Q: What does HSE06 give for an As-for-O substitution in monoclinic hafnium oxide (O site, CN = 3 (Hf), d_avg = 2.08 Å, M = 0 μB (q = +1), 1 μB (q = 0)) (remark: it has rearranged away from the named sites; one charge is never the lowest (negative U); such values missed their lab check)?
A: The reorganization energy in charge state +1, from the optimized geometry of charge state 0 is 1.70 eV, the Huang-Rhys parameter for charge state +1, from the relaxed geometry of charge state 0 is 49, the effective phonon frequency ħΩ for charge state +1 in the +1/0 configuration coordinate diagram is 31 meV, the reorganization energy in charge state 0, from the optimized geometry of charge state +1 is 1.75 eV, the Huang-Rhys parameter for charge state 0, from the relaxed geometry of charge state +1 is 73 and the effective phonon frequency ħΩ for charge state 0 in the +1/0 configuration coordinate diagram is 21 meV.

Q: What does HSE06 give for a Ti-for-Si substitution in 4H-silicon carbide [P63mc, no. 186] (at the k site of Si, total magnetic moment 0 μ_B for q = 0 and 1 μ_B for q = -1) (remark: such values missed their lab check)?
A: The reorganization energy in charge state 0, from the optimized geometry of charge state -1 is 0.41 eV, the Huang-Rhys parameter for charge state 0, from the relaxed geometry of charge state -1 is 5.9, the effective phonon frequency ħΩ for charge state 0 in the 0/-1 configuration coordinate diagram is 61 meV, the reorganization energy in charge state -1, from the optimized geometry of charge state 0 is 0.38 eV, the Huang-Rhys parameter for charge state -1, from the relaxed geometry of charge state 0 is 5.8 and the effective phonon frequency ħΩ for charge state -1 in the 0/-1 configuration coordinate diagram is 57 meV.